Calculated properties

According to r2SCAN meta-GGA, hexagonal Mg15Cd [No. 187] has a net magnetization of 0.00 μB per atom. At the r2SCAN+rVV10 level, monoclinic ZrAsSe [No. 12] shows a net magnetization of 0.00 μB per atom. According to r2SCAN meta-GGA, tetragonal Sr15CuGe16O48 [No. 107] (remark: the magnetic order is undecided) has a net magnetization of 0.01 μB per atom. According to r2SCAN meta-GGA, monoclinic LaMoN3 [No. 15] has a net magnetization of 0.00 μB per atom. At the r2SCAN+D4 level, tetragonal Ta3S2 [No. 139] shows a net magnetization of 0.00 μB per atom. At the r2SCAN meta-GGA level, Ti [P6/mmm] (remark: the magnetic order is undecided) shows a net magnetization of 0.07 μB per atom. At the r2SCAN meta-GGA level, orthorhombic Pt2HfGe [No. 63] shows a net magnetization of 0.00 μB per atom. At the DFT (PBEsol) level, LiYGe [P-62m] shows a net magnetization of 0.00 μB per atom. At the r2SCAN meta-GGA level, rhombohedral CuTl2As [No. 160] shows a net magnetization of 0.00 μB per atom. At the r2SCAN meta-GGA level, trigonal K2BaBi3O9 [No. 164] shows a net magnetization of 0.00 μB per atom. According to r2SCAN meta-GGA, cubic RuPt15Si8 [No. 216] has a net magnetization of 0.00 μB per atom. At the r2SCAN+rVV10 level, CdSn2Te3 [P-3m1] shows a net magnetization of 0.00 μB per atom.